First-principles data

| Compound | System | Method | Remark | Oxygen-17 quadrupolar coupling C_Q [MHz] |
|---|---|---|---|---|
| a-InGaZnO₄ at a low density of 5.24 g/cm³ | O atom (bonded to 2 In and 1 Ga; 2.83 Å from the defect) at an O vacancy holding two H (charge +2; as one H on metal and a hydroxyl; the missing O was bonded to 1 In, 1 Ga and 1 Zn; nearest metals Ga at 1.6 Å, Zn at 2.0 Å, Zn at 3.0 Å, In at 3.0 Å and In at 3.6 Å) | HSE06 on r2SCAN geometries | such values missed their lab check; a learned potential made the glass | 4.75 |